First-principles data

Task: estimate the rev-vdW-DF2 result for the decomposition of adsorbed COH to adsorbed OH and adsorbed atomic carbon over the Si-terminated (011) surface of MnP-structured RhSi (lattice constants b < a < c).
Answer: TS C···O distance (bond cleavage) 1.86 Å, magnitude of the TS imaginary frequency with the slab atoms held fixed 270 cm⁻¹, net QTAIM charge on the adsorbate in the transition state -1.54 e and E_ZPE(TS) − E_ZPE(IS) -0.06 eV

Q: What does rev-vdW-DF2 give for the decomposition of surface-bound CH3CH(CH3)NC(CH3)NC(CH3)2O to surface-bound CH3CH(CH3)NC(CH3)NC(CH3)CH3 and oxygen adatom on Cu(111)?
A: The TS C···O distance (bond cleavage) is 2.08 Å, the magnitude of the TS imaginary frequency with the slab atoms held fixed is 154 cm⁻¹, the net QTAIM charge on the adsorbate in the transition state is -1.00 e and the E_ZPE(TS) − E_ZPE(IS) is -0.05 eV.

Task: estimate the rev-vdW-DF2 result for HCOOH* → HCO* + OH* on Rh(111).
Answer: TS C···O distance (bond cleavage) 2.03 Å, magnitude of the TS imaginary frequency with the slab atoms held fixed 250 cm⁻¹, net QTAIM charge on the adsorbate in the transition state -0.56 e and E_ZPE(TS) − E_ZPE(IS) -0.06 eV

Task: estimate the rev-vdW-DF2 result for decomposition of adsorbed CHOH to adsorbed CH and adsorbed OH on Al/Ir-terminated IrAl(110).
Answer: TS C···O distance (bond cleavage) 2.00 Å, magnitude of the TS imaginary frequency with the slab atoms held fixed 228 cm⁻¹, net QTAIM charge on the adsorbate in the transition state -0.90 e and E_ZPE(TS) − E_ZPE(IS) -0.08 eV

Task: estimate the rev-vdW-DF2 result for the decomposition of surface-bound HCHO to surface-bound CH2 and oxygen adatom on Ru(10-15).
Answer: TS C···O distance (bond cleavage) 1.94 Å, magnitude of the TS imaginary frequency with the slab atoms held fixed 471 cm⁻¹, net QTAIM charge on the adsorbate in the transition state -0.91 e and E_ZPE(TS) − E_ZPE(IS) -0.08 eV

Q: What does rev-vdW-DF2 give for the decomposition of surface-bound CCHCHCHCO to surface-bound CCHCHCHC and oxygen adatom on Ni(111)?
A: The TS C···O distance (bond cleavage) is 1.83 Å, the magnitude of the TS imaginary frequency with the slab atoms held fixed is 252 cm⁻¹, the net QTAIM charge on the adsorbate in the transition state is -1.32 e and the E_ZPE(TS) − E_ZPE(IS) is -0.04 eV.

Q: What does rev-vdW-DF2 give for the reaction CH2OH* → CH2* + OH* on Si-terminated C49-TiSi2(021) (axes a < c < b) (remark: the surface itself rearranges)?
A: The TS C···O distance (bond cleavage) is 2.06 Å, the magnitude of the TS imaginary frequency with the slab atoms held fixed is 358 cm⁻¹, the net QTAIM charge on the adsorbate in the transition state is -1.11 e and the E_ZPE(TS) − E_ZPE(IS) is -0.11 eV.

Task: estimate the rev-vdW-DF2 result for the reaction CO* → C* + O* on Al/Ni-terminated NiAl(110) precovered with 4.3 CO per nm² (0.94 nm² cell).
Answer: TS C···O distance (bond cleavage) 1.76 Å, magnitude of the TS imaginary frequency with the slab atoms held fixed 445 cm⁻¹, net QTAIM charge on the adsorbate in the transition state -2.25 e and E_ZPE(TS) − E_ZPE(IS) -0.06 eV

Task: estimate the rev-vdW-DF2 result for HCOOH(ads) → HCO(ads) + OH(ads) on Cl-covered Mo(110), initial Cl coverage 8.9 atoms nm⁻² (1.12 nm² cell) (remark: the layer rearranges into a higher form than its reference, and a lower one may exist).
Answer: TS C···O distance (bond cleavage) 1.95 Å, magnitude of the TS imaginary frequency with the slab atoms held fixed 296 cm⁻¹, net QTAIM charge on the adsorbate in the transition state -1.13 e and E_ZPE(TS) − E_ZPE(IS) -0.06 eV

Task: estimate the rev-vdW-DF2 result for the decomposition of surface-bound CCO to surface-bound C2 and oxygen adatom on Ir(211).
Answer: TS C···O distance (bond cleavage) 2.04 Å, magnitude of the TS imaginary frequency with the slab atoms held fixed 421 cm⁻¹, net QTAIM charge on the adsorbate in the transition state -1.11 e and E_ZPE(TS) − E_ZPE(IS) -0.06 eV

Task: estimate the rev-vdW-DF2 result for scission of HCO* into CH* and O* on the (011) face of PtSi terminated by Si (axes b < a < c).
Answer: TS C···O distance (bond cleavage) 2.39 Å, magnitude of the TS imaginary frequency with the slab atoms held fixed 236 cm⁻¹, net QTAIM charge on the adsorbate in the transition state -2.00 e and E_ZPE(TS) − E_ZPE(IS) -0.08 eV

Task: estimate the rev-vdW-DF2 result for the acac* → CH3CCHC(CH3)O* + O* reaction on aluminum/scandium-terminated Al3Sc(111) (acac: acetylacetonate).
Answer: TS C···O distance (bond cleavage) 1.76 Å, magnitude of the TS imaginary frequency with the slab atoms held fixed 355 cm⁻¹, net QTAIM charge on the adsorbate in the transition state -2.55 e and E_ZPE(TS) − E_ZPE(IS) -0.07 eV

Task: estimate the rev-vdW-DF2 result for the fragmentation of adsorbed CH3OH into CH3 and OH adspecies on Si-terminated t-MoSi2(112).
Answer: TS C···O distance (bond cleavage) 2.07 Å, magnitude of the TS imaginary frequency with the slab atoms held fixed 378 cm⁻¹, net QTAIM charge on the adsorbate in the transition state -0.49 e and E_ZPE(TS) − E_ZPE(IS) -0.16 eV

Task: estimate the rev-vdW-DF2 result for the reaction HCO* → CH* + O* on Pt(111).
Answer: TS C···O distance (bond cleavage) 1.88 Å, magnitude of the TS imaginary frequency with the slab atoms held fixed 519 cm⁻¹, net QTAIM charge on the adsorbate in the transition state -0.61 e and E_ZPE(TS) − E_ZPE(IS) -0.04 eV

Task: estimate the rev-vdW-DF2 result for HCOOH* → HCO* + OH* on W(110).
Answer: TS C···O distance (bond cleavage) 1.87 Å, magnitude of the TS imaginary frequency with the slab atoms held fixed 411 cm⁻¹, net QTAIM charge on the adsorbate in the transition state -1.17 e and E_ZPE(TS) − E_ZPE(IS) -0.07 eV

Task: estimate the rev-vdW-DF2 result for the CHOH* → CH* + OH* step on ruthenium/silicon-terminated CsCl-type RuSi(110).
Answer: TS C···O distance (bond cleavage) 1.84 Å, magnitude of the TS imaginary frequency with the slab atoms held fixed 303 cm⁻¹, net QTAIM charge on the adsorbate in the transition state -0.84 e and E_ZPE(TS) − E_ZPE(IS) -0.07 eV

Task: estimate the rev-vdW-DF2 result for CH3O* ⟶ CH3* + O* at the Ni-terminated (100) facet of δ-phase Ni2Si (lattice constants b < a < c).
Answer: TS C···O distance (bond cleavage) 1.86 Å, magnitude of the TS imaginary frequency with the slab atoms held fixed 523 cm⁻¹, net QTAIM charge on the adsorbate in the transition state -0.94 e and E_ZPE(TS) − E_ZPE(IS) -0.11 eV

Q: What does rev-vdW-DF2 give for the fragmentation of adsorbed CH3OH into CH3 and OH adspecies on Si-terminated t-WSi2(112) (remark: a structure isn't fully relaxed)?
A: The TS C···O distance (bond cleavage) is 2.19 Å, the magnitude of the TS imaginary frequency with the slab atoms held fixed is 226 cm⁻¹, the net QTAIM charge on the adsorbate in the transition state is -0.60 e and the E_ZPE(TS) − E_ZPE(IS) is -0.17 eV.

Task: estimate the rev-vdW-DF2 result for CH3C(O)CHC(CH2)O* → CH3CCHC(CH2)O* + O* on Co/Si-terminated CoSi(100).
Answer: TS C···O distance (bond cleavage) 1.98 Å, magnitude of the TS imaginary frequency with the slab atoms held fixed 380 cm⁻¹, net QTAIM charge on the adsorbate in the transition state -2.08 e and E_ZPE(TS) − E_ZPE(IS) -0.09 eV

Q: What does rev-vdW-DF2 give for the reaction COH* → OH* + C* on Si-terminated NiSi2(111)?
A: The TS C···O distance (bond cleavage) is 1.93 Å, the magnitude of the TS imaginary frequency with the slab atoms held fixed is 375 cm⁻¹, the net QTAIM charge on the adsorbate in the transition state is -1.89 e and the E_ZPE(TS) − E_ZPE(IS) is -0.06 eV.

Q: What does rev-vdW-DF2 give for the fragmentation of adsorbed CH2OH into CH2 and OH adspecies on Si-terminated CoSi2(111)?
A: The TS C···O distance (bond cleavage) is 1.82 Å, the magnitude of the TS imaginary frequency with the slab atoms held fixed is 304 cm⁻¹, the net QTAIM charge on the adsorbate in the transition state is -0.66 e and the E_ZPE(TS) − E_ZPE(IS) is -0.05 eV.

Task: estimate the rev-vdW-DF2 result for the reaction CH3O* → CH3* + O* on Si-terminated TaSi2(10-12) (remark: a structure isn't fully relaxed; the surface itself rearranges).
Answer: TS C···O distance (bond cleavage) 2.10 Å, magnitude of the TS imaginary frequency with the slab atoms held fixed 397 cm⁻¹, net QTAIM charge on the adsorbate in the transition state -1.17 e and E_ZPE(TS) − E_ZPE(IS) -0.14 eV

Task: estimate the rev-vdW-DF2 result for CH3O* → CH3* + O* on Al/Co-terminated CoAl(110).
Answer: TS C···O distance (bond cleavage) 1.88 Å, magnitude of the TS imaginary frequency with the slab atoms held fixed 605 cm⁻¹, net QTAIM charge on the adsorbate in the transition state -0.95 e and E_ZPE(TS) − E_ZPE(IS) -0.11 eV

Task: estimate the rev-vdW-DF2 result for CH2C(O)CHC(CH2)O_ad → CH2CCHC(CH2)O_ad + O_ad on the (010) facet of ScSi terminated by both Sc and Si (axis lengths c < a < b).
Answer: TS C···O distance (bond cleavage) 1.81 Å, magnitude of the TS imaginary frequency with the slab atoms held fixed 422 cm⁻¹, net QTAIM charge on the adsorbate in the transition state -2.90 e and E_ZPE(TS) − E_ZPE(IS) -0.12 eV